First-principles data

According to DD-PBE0 on HSE06 geometries, a S–Ti defect pair (S(O)–Ti(Hf)) in monoclinic HfO2 [P2_1/c, monoclinic] (charge -2, spin 1, on the O site with 3 Hf at a mean 2.08 Å, about C1 symmetry, nucleus: O with 3 Hf at 2.10 to 2.19 Å and 1 Ti at 2.28 Å, 2.28 Å from the atom with the most spin) has an isotropic ¹⁷O hyperfine coupling a of 1.78 MHz, an axial ¹⁷O hyperfine coupling b (A∥ = a + 2b) of -0.58 MHz and a net spin on the atom (in its Voronoi cell) of 0.029 electrons.

At the r2SCAN on HSE06 geometries level, a vacancy–vacancy defect pair (V(O)–V(O)) in theta-Al2O3 (charge +1, spin 1/2, on the O site with 3 Al at a mean 1.83 Å and the O site with 3 Al at a mean 1.79 Å, about C1 symmetry, nucleus: O with 4 Al at 1.84 to 1.99 Å, 4.19 Å from the atom with the most spin) (remark: this charge is never the stable one; in a test radical the isotropic part was over 25% off the all-electron value) shows an isotropic ¹⁷O hyperfine coupling a of -31.5 MHz and an axial ¹⁷O hyperfine coupling b (A∥ = a + 2b) of -3.97 MHz.